DFT (PBEsol) run on SnPbTi2O6 [I4mm, #107] finished: longitudinal sound velocity vl (polycrystalline) = 4.359 km s⁻¹, transverse wave speed cT in a polycrystalline solid = 2.465 km s⁻¹, elastic Debye temperature θD = 347.1 K
DFT (PBEsol) run on Ru3RhSn8 [P422, #89] finished: longitudinal sound velocity vl (polycrystalline) = 4.780 km s⁻¹, transverse wave speed cT in a polycrystalline solid = 2.616 km s⁻¹, elastic Debye temperature θD = 324.0 K
DFT (PBEsol) run on IrRu [Pmma, #51] finished: longitudinal sound velocity vl (polycrystalline) = 5.871 km s⁻¹, transverse wave speed cT in a polycrystalline solid = 3.182 km s⁻¹, elastic Debye temperature θD = 441.9 K
PET-OMAD-S (machine-learned potential) run on MgCuP [F-43m, #216] finished: longitudinal sound velocity vl (polycrystalline) = 5.917 km s⁻¹, transverse wave speed cT in a polycrystalline solid = 3.233 km s⁻¹, elastic Debye temperature θD = 426.2 K
MACE-MPA-0 (machine-learned potential) run on Cs2TaBiO6 [Fm-3m, #225] finished: longitudinal sound velocity vl (polycrystalline) = 3.961 km s⁻¹, transverse wave speed cT in a polycrystalline solid = 2.681 km s⁻¹, elastic Debye temperature θD = 345.1 K
DFT (PBEsol) run on Ca6Pb2NF [Fm-3m, #225] finished: longitudinal sound velocity vl (polycrystalline) = 4.478 km s⁻¹, transverse wave speed cT in a polycrystalline solid = 2.812 km s⁻¹, elastic Debye temperature θD = 323.1 K
r2SCAN meta-GGA run on Mg2TiGeO6 [R3] finished: longitudinal sound velocity vl (polycrystalline) = 8.469 km s⁻¹, transverse wave speed cT in a polycrystalline solid = 4.726 km s⁻¹, elastic Debye temperature θD = 728.0 K
DFT (PBEsol) run on Ta2NbAsP2 [Amm2] finished: longitudinal sound velocity vl (polycrystalline) = 5.988 km s⁻¹, transverse wave speed cT in a polycrystalline solid = 3.490 km s⁻¹, elastic Debye temperature θD = 457.2 K
DFT (PBEsol) run on Ta2HfAsP2 [Amm2] finished: longitudinal sound velocity vl (polycrystalline) = 5.408 km s⁻¹, transverse wave speed cT in a polycrystalline solid = 3.132 km s⁻¹, elastic Debye temperature θD = 404.8 K
DFT (PBEsol) run on In2Ga3As4P [Cm, #8] finished: longitudinal sound velocity vl (polycrystalline) = 4.638 km s⁻¹, transverse wave speed cT in a polycrystalline solid = 2.625 km s⁻¹, elastic Debye temperature θD = 300.6 K
optPBE-vdW run on CsRbAu2H6 [I-4m2] finished: longitudinal sound velocity vl (polycrystalline) = 2.130 km s⁻¹, transverse wave speed cT in a polycrystalline solid = 1.218 km s⁻¹, elastic Debye temperature θD = 153.3 K
DFT (PBEsol) run on LaZn2AlGe [Imm2, #44] finished: longitudinal sound velocity vl (polycrystalline) = 4.711 km s⁻¹, transverse wave speed cT in a polycrystalline solid = 2.643 km s⁻¹, elastic Debye temperature θD = 327.9 K
DFT (PBEsol) run on Sn2Si3Ge3 [Pm] finished: longitudinal sound velocity vl (polycrystalline) = 5.169 km s⁻¹, transverse wave speed cT in a polycrystalline solid = 3.024 km s⁻¹, elastic Debye temperature θD = 344.9 K
PET-OMAD-S (machine-learned potential) run on Fe [Fm-3m], at 7.5 GPa finished: longitudinal sound velocity vl (polycrystalline) = 8.067 km s⁻¹, transverse wave speed cT in a polycrystalline solid = 4.744 km s⁻¹, elastic Debye temperature θD = 735.9 K; vs experiment: Fe (Im-3m) at ambient pressure: transverse speed of sound = 3200 m/s, Debye temperature = 457 K (calorimetric, from low-temperature heat capacity); Fe (phase not stated) at ambient pressure: longitudinal speed of sound = 5950 m/s (polycrystal, 293 K, isotropic, unbounded solid)
PBEsol+D4 run on AlInGaBAs4 [Pm, #6] finished: longitudinal sound velocity vl (polycrystalline) = 5.122 km s⁻¹, transverse wave speed cT in a polycrystalline solid = 2.900 km s⁻¹, elastic Debye temperature θD = 348.2 K
DFT (PBEsol) run on TaMoSi [Cmcm, #63] finished: longitudinal sound velocity vl (polycrystalline) = 5.764 km s⁻¹, transverse wave speed cT in a polycrystalline solid = 2.984 km s⁻¹, elastic Debye temperature θD = 399.6 K